DFT results

[rSCAN] Hf3ZrSi8 (space group Cm): density of states within about 0.4 eV of the Fermi energy = 0.270 states/eV per atom
[r²SCAN] In3Al5P6Sb2 (space group Cm, No. 8), neutral Sb vacancy (next to 4 Al), supercell of 48 atoms: density of states within about 0.4 eV of the Fermi energy = 0.064 states/eV per atom
[rMS-RPBEl] BaSrHg4 (space group F-43m, No. 216): density of states within about 0.4 eV of the Fermi energy = 0.663 states/eV per atom
[GGA-PBEsol] V3B2 (space group P4/mbm, No. 127), Er on the vanadium site (12-fold site), on 1 of 18 sublattice sites: density of states within about 0.4 eV of the Fermi energy = 0.608 states/eV per atom, DOS spin polarization near EF = -20.34 %, net spin magnetic moment per cell = 2.973 μB, maximum atom-resolved spin moment = 2.720 μB
[optB88-vdW] Ta2W3S9Se (space group R3m, No. 160): density of states within about 0.4 eV of the Fermi energy = 0.280 states/eV per atom
[r²SCAN+SOC] ZrCl, neutral Zr vacancy in a sheet, supercell of 36 atoms: density of states within about 0.4 eV of the Fermi energy = 0.410 states/eV per atom
[HSEsol] orthorhombic MnAl6, Li on the Al site (site 1 of 3), on 1 of 24 sublattice sites: density of states within about 0.4 eV of the Fermi energy = 0.228 states/eV per atom
[GGA-PBEsol] TaIrCo4 (space group F-43m, No. 216), Fe on the Co site, on 1 of 16 sublattice sites: density of states within about 0.4 eV of the Fermi energy = 1.304 states/eV per atom, DOS spin polarization near EF = -44.44 %, net spin magnetic moment per cell = 21.58 μB, maximum atom-resolved spin moment = 2.181 μB
[r²SCAN+D3(BJ)] TaPtSSe3 (space group P3m1, No. 156), neutral H in an interstitial position, supercell of 24 atoms: density of states within about 0.4 eV of the Fermi energy = 0.307 states/eV per atom
[HSE] In5Al (space group Cmmm, No. 65), neutral Al vacancy, supercell of 36 atoms: density of states within about 0.4 eV of the Fermi energy = 0.410 states/eV per atom
[GGA-PBEsol] Sr2Ir4SnSb3 (space group P-4m2), neutral Sb-on-Ir antisite (site 3 of 3), 30-atom cell: density of states within about 0.4 eV of the Fermi energy = 0.546 states/eV per atom
[r²SCAN+SOC] HfNb2C3 (space group P-3m1, No. 164), Zr on the Nb site, on 1 of 8 sublattice sites: density of states within about 0.4 eV of the Fermi energy = 0.276 states/eV per atom
[GGA-PBEsol] CsZn4As3 (space group P4/mmm), neutral As vacancy (8-fold site), 32-atom cell: density of states within about 0.4 eV of the Fermi energy = 0.141 states/eV per atom
[HSE] D022 NbPd3 (space group I4/mmm, No. 139), Re on the Nb site, on 1 of 9 sublattice sites: density of states within about 0.4 eV of the Fermi energy = 0.384 states/eV per atom
[r²SCAN+rVV10] LaYPt4Ni6 (space group Immm, No. 71): density of states within about 0.4 eV of the Fermi energy = 0.783 states/eV per atom, DOS spin polarization near EF = -44.56 %, maximum atom-resolved spin moment = 0.643 μB
[r²SCAN] PdZrWSe6, neutral Se vacancy (site 2 of 6) in a sheet, 27-atom cell: density of states within about 0.4 eV of the Fermi energy = 0.202 states/eV per atom
[optPBE-vdW] Pd5Au2Cu (space group Pbam): density of states within about 0.4 eV of the Fermi energy = 1.078 states/eV per atom
[GAM] RuI3 (space group P63/mcm, No. 193) (remark: doubtful: the cell's symmetry or starting geometry may have kept it from a lower structure): density of states within about 0.4 eV of the Fermi energy = 0.973 states/eV per atom
[r²SCAN] antiperovskite La3InN (space group Pm-3m), C substituting for N, 12.5% C: density of states within about 0.4 eV of the Fermi energy = 0.493 states/eV per atom
[BEEF-vdW] Yb3Pd4 (space group R-3, No. 148), neutral Yb-on-Pd antisite defect (site 1 of 3), supercell of 28 atoms: density of states within about 0.4 eV of the Fermi energy = 0.358 states/eV per atom
[HSE] HfZr4MoN6 (space group P3m1, No. 156), O on the N site (site 4 of 6), on 1 of 24 sublattice sites: density of states within about 0.4 eV of the Fermi energy = 0.323 states/eV per atom
[DFT-LDA] Y6AlSb2 (space group P-62m, No. 189): density of states within about 0.4 eV of the Fermi energy = 1.378 states/eV per atom
[optB86b-vdW] Hf2ZrTaS8 (space group Cm), Se substituting for S (site 6 of 8), 1 in 16: density of states within about 0.4 eV of the Fermi energy = 0.290 states/eV per atom
[r²SCAN] L12 TiCo3 (space group Pm-3m, No. 221) (remark: doubtful): density of states within about 0.4 eV of the Fermi energy = 0.734 states/eV per atom, DOS spin polarization near EF = -89.67 %, maximum atom-resolved spin moment = 1.341 μB